Computed values

* a free-standing (111) film of 5 cation layers cut from monoclinic (P21/c) HfO2, with 1 H2O taken up on each face per 49 Å² cell: one-shot HSE06 on r2SCAN+rVV10 orbitals and geometries (remark: the same calculation in r2SCAN+rVV10 missed its lab check) E_surf (mean of both faces, relative to the crystal and free H2O at 0 K) 0.84 J m⁻², E_ads per H2O on the clean slab (negative if exothermic) -1.562 eV
* diamond cubic Si, Pt on a lattice site, charge -1, spin 1/2, about C1 symmetry, nucleus: Si with 4 Si at 2.34 to 2.36 Å, 3.86 Å from the atom with the most spin: PBEsol on HSE06 geometries (remark: not the lowest state that a search found; the ground state is unsure; the isotropic part lacks core polarization) ²⁹Si isotropic hf coupling (A_xx + A_yy + A_zz)/3 -22.1 MHz, silicon-29 dipolar hyperfine coupling constant (A∥ − A_iso)/2 -2.35 MHz
* low-density a-InGaZnO4 model with ρ = 5.53 g·cm⁻³, Zn atom (bonded to 4 O; 3.52 Å from the defect) at an O vacancy (charge 0; the missing O was bonded to 1 In, 2 Ga and 1 Zn; nearest metals Ga at 1.7 Å, Zn at 1.8 Å, In at 2.4 Å, Ga at 2.5 Å and Ga at 3.4 Å): LAK on r2SCAN geometries (remark: such values missed their lab check; a learned potential made the glass) ⁶⁷Zn quadrupolar coupling constant C_Q -24.7 MHz
* amorphous In-Ga-Zn oxide (In:Ga:Zn = 4:2:3), Zn atom (bonded to 5 O; 3.41 Å from the defect) at an O vacancy (charge +2; the missing O was bonded to 2 In and 2 Ga; nearest metals Ga at 2.3 Å, In at 2.3 Å, Ga at 2.6 Å, In at 2.6 Å and In at 3.4 Å): HSE06 on r2SCAN geometries (remark: such values missed their lab check; a learned potential made the glass) ⁶⁷Zn quadrupolar coupling constant C_Q 16.3 MHz
* bond-breaking step that turns adsorbed CH3NH2 into adsorbed CH2NH2 plus hydrogen adatom on Al/Rh-terminated RhAl(110): harmonic transition-state theory on rev-vdW-DF2 (remark: this method missed its lab check on barriers) lg(k_fwd/s⁻¹) at 200 °C 3.8, lg(k_fwd/s⁻¹) at 300 °C 5.3, lg(k_fwd/s⁻¹) at 400 °C 6.3, log10 of the backward rate constant in site⁻¹ s⁻¹ at 300 °C and unit coverages 6.1, log10 of the reactive sticking coefficient at 300 °C -2.5
* gas-phase release of a singly charged hydrogen cation from AsH2Br⁺ to form AsHBr: ωB97M-V//ωB97X-D3(BJ) (remark: not checked against measurements) ΔE of dissociation at 0 K 6.72 eV
* cyclo[CH2CH2CH2CH2CH2CH]* → cyclo[CH2CH2CH2CH2CHCH]* + H* on Si-terminated tetragonal MoSi2(112): harmonic transition-state theory on r2SCAN+rVV10//rev-vdW-DF2 (remark: the same calculation in rev-vdW-DF2 missed its lab check on barriers) lg(k_fwd/s⁻¹) at 200 °C -5.0, lg(k_fwd/s⁻¹) at 300 °C -1.7, lg(k_fwd/s⁻¹) at 400 °C 0.5, log10 of the backward rate constant in site⁻¹ s⁻¹ at 300 °C and unit coverages -0.3
* bond-breaking step that turns adsorbed CH3N(CH2)CH2CHN(C)CH3 into adsorbed CH3N(C)CHCH2N(CH2)CH2 plus hydrogen adatom on Al/Co-terminated CoAl(110): harmonic transition-state theory on r2SCAN+rVV10//rev-vdW-DF2 (remark: the same calculation in rev-vdW-DF2 missed its lab check on barriers; the slab's lower magnetic state isn't used) lg(k_fwd/s⁻¹) at 200 °C 8.9, lg(k_fwd/s⁻¹) at 300 °C 9.6, lg(k_fwd/s⁻¹) at 400 °C 10.1, log10 of the backward rate constant in site⁻¹ s⁻¹ at 300 °C and unit coverages 5.1
* gaseous CoCp, name: (cyclopentadienyl)cobalt: binary-encounter-Bethe (BEB) theory on Hartree-Fock orbitals with an ωB97M-V threshold (remark: not checked against measurements; Hartree-Fock's electronic state may differ from DFT's) total electron-impact ionization cross section at 50 eV 13.4 Å², total electron-impact ionization cross section at 70 eV 14.4 Å², total electron-impact ionization cross section at 100 eV 14.3 Å², total electron-impact ionization cross section at 200 eV 12.0 Å², total electron-impact ionization cross section at 500 eV 7.44 Å², total electron-impact ionization cross section at 1000 eV 4.64 Å²
* Ag (Fm-3m), silicon on the silver sublattice at the γ_us configuration for (111) slip by 1/6[11-2]: r²SCAN Bader charge of Si at the site nearest the fault plane 0.00 e, nearest-neighbour distance of Si at the site closest to the fault plane 2.782 Å, QTAIM charge of Si at a site remote from the fault -0.01 e, Si nearest-neighbour distance far from the fault plane 2.874 Å, defect relaxation volume away from the fault, in the bulk-like region -2.6 Å³
* CH3C(CH2)CH3* → CH3C(CH)CH3* + H* on Ir(111): RPBE//rev-vdW-DF2 forward activation barrier from the adsorbed reactant 0.34 eV, E_TS − E(gas-phase reactant) 0.32 eV
* Cu (Fm-3m), free-standing 0.18 nm thick (100) film, 1 atomic layer, 300 K, current along [011]: RPBE on rescaled r2SCAN geometries (remark: not checked against measurements) G_ball/W 3.11 G₀/nm, ballistic electrical conductance divided by cross-section area 1.31 ×10¹⁵ S/m², specific ballistic conductance (G/A) divided by its bulk value 1.17, σ/σ_bulk (same constant τ) 1.32
* vanadium on B's site in free-standing monolayer h-BN: rev-vdW-DF2 (remark: depends on the cell's size; a lower bound, as the guest's own compounds aren't counted; not checked against measurements) E_form of the neutral defect, B-rich, V reference: bcc bulk 4.83 eV, E_form of the neutral defect, N-rich, V reference: bcc bulk 2.28 eV
* amorphous Si3N4 surface with 4.3 NH2 nm⁻² and 4.3 NH nm⁻², reaction N-[C6H12BO2]* + MoCl5 → N-MoCl4* + [C6H12BO2]Cl at a full inhibitor layer of pinacolborane (bound by HBpin + H* → BC6H12O2* + H2; 1.7 per nm²), cell footprint 1.16 nm²: HSE06-D3(BJ)//r2SCAN+rVV10 (remark: not checked against measurements; its edge-sharing tetrahedra may be unusually reactive; one patch of a glass that a learned potential made; the slab has a lower form) apparent activation energy relative to the separated reactants 1.24 eV, reaction energy to the adsorbed products, relative to the separated reactants -0.52 eV, energy of the separated products relative to the separated reactants -0.27 eV
* amorphous In-Ga-Zn-O (In:Ga:Zn = 4:1:1), O atom (bonded to 2 In, 1 Ga and 1 Zn; 3.93 Å from the defect) at an O vacancy holding two H (charge 0; as two H on metals; the missing O was bonded to 3 In and 1 Zn; nearest metals In at 2.1 Å, In at 2.1 Å, In at 2.1 Å, In at 3.3 Å and In at 3.8 Å): LAK on r2SCAN geometries (remark: such values missed their lab check; a learned potential made the glass; includes a lasting rearrangement of the glass) ¹⁷O quadrupolar coupling constant C_Q 2.11 MHz
* aqueous Si(OSiH3)(OH)2-OSiH3 + HF reaction (Si–O cleavage, SiO2 cluster model), no further explicit waters, etchant at 1 mol/L, associative path: ωB97M-V/C-PCM//B3LYP-D4 (remark: this method missed its lab check) ΔG of the reactant complex vs. separated reactants (25 °C) 9.6 kJ/mol, free energy of TS1 (Si–F formation with H transfer) relative to the isolated reactants at 25 °C 104.7 kJ/mol, Gibbs energy of the addition intermediate at 25 °C measured from the isolated reactants 13.6 kJ/mol, ΔG(separated reactants → TS2) for Si–O bond cleavage with transfer of hydrogen at 25 °C 99.3 kJ/mol, product-complex free energy at 25 °C, referenced to the free reactants -0.9 kJ/mol
* low-density SiO2 glass, reaction Si-O + H2O → Si-OH + H-O of one molecule with one Si-O bond, one 1.63 Å bond screened for a low transition-state energy, first shell of attacked Si: 4 O, of leaving O: 2 Si at 125° from the bond, before the molecule is introduced: r2SCAN+rVV10 (remark: the glass is a bond-switching model) net Bader charge of the silicon atom under attack 3.26 e, Bader charge of the leaving oxygen -1.63 e
* Ru(0001) (clean surface), reaction [C4H7O]* + HfCp(NMe2)3 → NMe2* + [C4H7O]Hf(C5H5)(NMe2)2* (HfCp(NMe2)3 = (cyclopentadienyl)tris(dimethylamido)hafnium) at a full inhibitor layer of butanal (bound by butanal → C4H7O* + ½ H2; 3.8 per nm²), less one molecule per cell,, 1.57 nm² periodic slab, gas held at 10 Pa: transition-state theory on optB88-vdW//r2SCAN+rVV10 (remark: not checked against measurements; from a constrained structure, not a true saddle; with estimated vibrations) log10(k/s⁻¹) from the adsorbed state at 250 °C -1.0
* initially clean w-ZnO(10-10) with 8.9 nm⁻² O exchanged for S, reaction O(surface) + 1/2 S2(g) → S(surface) + 1/2 O2(g), simulation cell with a 1.34 nm² cross-section parallel to the surface: r2SCAN+rVV10 (remark: not checked against measurements; a rebuilt layer, which a real surface needn't reach) mean ΔE_rxn from zero up to this coverage 0.81 eV
* HfO2, tetragonal, S.G. P42/nmc, N on 3.12% of anion sites, compensating O vacancies on 1.56% of O sites, σ = 0, Hf32O61N2 supercell: LDA (remark: the same calculation in r2SCAN+rVV10 missed its lab check; linear only in small fields) mean static k value at fixed strain 48.6, minimum principal value of the static relative permittivity tensor at fixed strain 19.7, middle principal static relative permittivity at fixed strain 59.5, largest principal static relative permittivity ε^S 66.7
* an isolated pair of neutral Mn and Pt atoms, lowest electronic state found, relative to the separate atoms: scalar-relativistic LDA (remark: not checked against measurements; lacks spin-orbit coupling, which matters here) interatomic potential energy U(r) at r = 1 Å 141.7 eV, interatomic potential energy U(r) at r = 1.1 Å 84.74 eV, interatomic potential energy U(r) at r = 1.2 Å 50.13 eV, interatomic potential energy U(r) at r = 1.3 Å 29.13 eV, interatomic potential energy U(r) at r = 1.4 Å 16.51 eV, interatomic potential energy U(r) at r = 1.5 Å 8.405 eV
* MgCl2(10-14) surface, reaction Mg* + Cl* + HBr(g) → MgBr* + HCl(g) at a top Mg atom (originally bonded to 5 Cl), simulation cell with a 1.56 nm² cross-section parallel to the surface: rev-vdW-DF2//r2SCAN+rVV10 (remark: not checked against measurements) reaction energy of ligand uptake 0.01 eV
* fluorinated alpha-Al2O3(0001), 15.3 F/nm², reaction AlI3* → Al vacancy + AlI3(g) at a top Al atom (originally bonded to 3 O and 3 F), simulation cell with a 1.37 nm² cross-section parallel to the surface: RPBE//r2SCAN+rVV10 (remark: not checked against measurements) energy required for desorption of the etch product -0.45 eV
* splitting of a free FeF3 molecule into neutral FeF2 and F fragments: ωB97M-V//ωB97X-D3(BJ) (remark: not checked against measurements; unsure, as CCSD(T) disagrees) 0 K bond dissociation energy 3.37 eV
* CCHCH2CH(O)CHC/W(110): rev-vdW-DF2 (remark: this method missed its lab check) reaction energy to form it from the gases CH4, H2O and H2 3.48 eV
* pristine TiN(100), reaction HexSH → SH* + C6H13* (HexSH = hexanethiol), 1.16 nm² periodic slab, gas held at 10 Pa: transition-state theory on rev-vdW-DF2//r2SCAN+rVV10 (remark: this method missed its lab check on sticking probabilities; crowded by its periodic images; with estimated vibrations) log10(k/s⁻¹) from the adsorbed state at 250 °C 2.9
* bare Rh(111) slab, Cl atom (in CH3Cl2Si; bonded to Si, and to Rh of the surface; one of 2 alike) of reacted SiMeCl3 (split into CH3Cl2Si (on Rh) and Cl (on Rh)), coverage = 1.01/nm2: r2SCAN ΔSCF on r2SCAN+rVV10 geometries (remark: its lab check passed, but had no case like this; other products may be lower) Cl 2p3/2 BE (vs. E_F, one-point calibration to experiment) 199.07 eV
* Si dangling bond with mixed back-bonding (two C, one N) near nitrided-SiO2-covered 4H-SiC(11-20), 0.6 Å into the 4H-SiC from interface 2, total charge 0, reaction: Si• + HF → Si-F + H: LC-ωPBE (remark: one path at one site in one model; not checked against measurements) initial-state energy relative to the isolated neutral dangling bond and gas-phase HF 0.48 eV, ΔE_TS vs. DB⁰ + HF(g) 1.24 eV, E_FS relative to neutral DB + HF(g) -0.53 eV, ΔE_rxn (separated reactants → separated products) -0.66 eV
* pristine GaAs(110), Hf atom (in Cl3Hf; bonded to 3 Cl, and to As of the surface) of the adsorbed product of the step HfCl4 → HfCl3* + Cl*, coverage = 0.74/nm2: r2SCAN+rVV10 (remark: the product may have lower forms) minimum Hf–Cl bond length 2.28 Å, length of the longest hafnium–chlorine bond 2.33 Å, interatomic distance of the Hf-As bond (adsorbate to substrate) 2.59 Å, vertical distance above the highest heavy atom of the adsorbate-free surface 1.8 Å
* amorphous HfO2 film on amorphous InGaZn4O7, Ga atom (bonded to 3 O at 1.83 to 1.92 Å and 1 N at 1.91 Å; bonded to the added N; 0.5 Å into the amorphous InGaZn4O7 from the interface) at an O vacancy with added NH (charge 0; 1.2 Å into the amorphous InGaZn4O7 from the interface) in a stack: r2SCAN ΔSCF on HSE06 geometries (remark: atoms' shifts narrowly missed their lab check; one small model of the interface) Ga 2p core-level shift with respect to the mean binding energy in the interior of a-InGaZn4O7 without the defect -0.35 eV
* Ta (Im-3m), free-standing 0.7 nm thick (110) film, 3 atomic layers, 300 K, current along [001]: PBEsol + non-self-consistent spin-orbit coupling on rescaled r2SCAN geometries (remark: not checked against measurements) G_ball/W 16.3 G₀/nm, ballistic electrical conductance divided by cross-section area 1.82 ×10¹⁵ S/m², specific ballistic conductance (G/A) divided by its bulk value 0.975, σ/σ_bulk (same constant τ) 0.902
* perfect crystal of bcc Mo, mode I loading normal to (111) at 0 K, fixed cross-section, no shear, slip suppressed by the minimum cell size, tension positive: PBEsol normal stress at 18% strain 39.3 GPa, normal stress at 21% strain 41.7 GPa, normal stress at 24% strain 43.7 GPa, normal stress at 27% strain 45.2 GPa, normal stress at 30% strain 45.9 GPa, normal stress at 31.5% strain 45.9 GPa